First-principles data

Task: estimate the hybrid DFT (HSE06) result for B19 TiPt.
Answer: density of states within about 0.2 eV of the Fermi level 0.657 states/eV per atom and mean Fermi velocity 4.507 10⁵ m/s

Q: What does DFT (PBEsol) give for Al incorporated on the Ag sublattice in PtAg3 (No. 221) (1 in every 24 substituted)?
A: The density of states within about 0.4 eV of the Fermi level is 0.270 states/eV per atom.

Task: estimate the r2SCAN-L result for a neutral Mo self-interstitial in VMo2CrO6 (No. 146) (relative to the pure elements, supercell of 40 atoms) (remark: doubtful: it includes the strain energy of another functional's geometry).
Answer: formation energy 2.78 eV

Task: estimate the DFT (PBEsol) result for Ta4MoS10 (No. 160).
Answer: density of states within about 0.4 eV of the Fermi level 0.509 states/eV per atom

Q: What does r2SCAN+rVV10 give for monoclinic Y2O3 (C2/m)?
A: The calculated widest gap near the Fermi level is 4.573 eV and the calculated gap between filled and empty levels is 4.573 eV.
In experiments on Y2O3 (Ia-3), the band gap is 5.6 eV (approximate value).

Q: What does DFT (PBEsol) give for Y2Fe2CSn2 (No. 12)?
A: The lattice constant a is 11.06 Å, the lattice constant b is 4.056 Å and the lattice constant c is 7.085 Å.

Q: What does DFT (PBEsol) give for FePtPd2Ni4 (No. 47)?
A: The density of states within about 0.4 eV of the Fermi level is 1.208 states/eV per atom, the spin polarisation near the Fermi level is -41.67 % and the largest spin moment on one atom is 3.005 μB.

Q: What does PET-OMAD-S (machine-learned potential) give for BaScAuTe3 (No. 11)?
A: The shear modulus (Hill average) is 17.92 GPa, the Young's modulus (Hill average) is 46.77 GPa, the Poisson's ratio (Hill average) is 0.305, the longitudinal speed of sound in a polycrystal is 3.001 km/s, the transverse speed of sound in a polycrystal is 1.589 km/s and the elastic Debye temperature is 170.7 K.

Task: estimate the DFT (r2SCAN) result for Rh5CuAl4 (No. 123).
Answer: density of states within about 0.2 eV of the Fermi level 0.283 states/eV per atom

Q: What does hybrid DFT (HSE06) give for Ti4AlSiN2(11-20) surface (No. 187) (7.4 Å thin film) (remark: doubtful: it includes the strain energy of another functional's geometry)?
A: The surface energy is 2.30 J/m2.

Q: What does MACE-MPA-0 (machine-learned potential) give for ordered Cu2Sn0.5Si0.5Te3 (No. 8)?
A: The volume is 28.1 Å³/atom.

Task: estimate the DFT (PBEsol) result for a neutral Se-site vacancy in NiAs-type magnesium selenide (simulation box of 36 atoms).
Answer: calculated widest gap near the Fermi level 1.067 eV and calculated gap between filled and empty levels 1.067 eV
In experiments on undoped MgSe (zinc blende, F-43m), the band gap is 4.05 eV (300 K).